DFT results

With r2SCAN+rVV10, we obtain for Ba4Sb2O (I4mm) a density of 5.33 g/cm³, an energy above competing phases of -66 meV/atom and a cohesive energy of 4.29 eV/atom.